Q: What does WC give for TiNi6Si (#123)?
A: The energy of formation is -0.5 eV per atom.

Q: What does hybrid DFT (HSE06) give for MgMnO3 (#63) (remark: not the ground state; doubtful: it includes the strain energy of another functional's geometry)?
A: The energy of formation is -2.0 eV per atom.

Q: What does DFT (PBEsol) give for ordered ZnS0.25Se0.75 (#38)?
A: The energy of formation is -0.7 eV per atom.

Q: What does rev-vdW-DF2 give for ordered Ag2Te0.5Se2.5 (#87) (remark: doubtful: it includes the strain energy of another functional's geometry)?
A: The energy of formation is 0.0 eV per atom.

Task: estimate the DFT (PBEsol) result for Co3FePdNi3 (#99).
Answer: energy of formation 0.0 eV per atom

Task: estimate the MACE-MPA-0 (machine-learned potential) result for Au2InSn (#59) (started as P21/m).
Answer: energy of formation -0.2 eV per atom

Task: estimate the PET-OMat-S (machine-learned potential) result for CaAuZn3 (I4mm).
Answer: energy of formation -0.4 eV per atom

Q: What does RPA@r²SCAN give for ordered Ba0.5Sr0.5Cl2 (#123)?
A: The energy of formation is -2.9 eV per atom.

Task: estimate the DFT (r2SCAN) result for Pt2Sn3 (#11).
Answer: energy of formation -0.5 eV per atom

Q: What does DFT (r2SCAN) give for AuPt2CoGe2 (#187)?
A: The energy of formation is 0.1 eV per atom.

Q: What does DFT (PBEsol) give for V8Pt (I4/mmm)?
A: The energy of formation is -0.2 eV per atom.

Task: estimate the DFT (r2SCAN) result for ordered Zr0.8Ti0.2N (#12).
Answer: energy of formation -1.6 eV per atom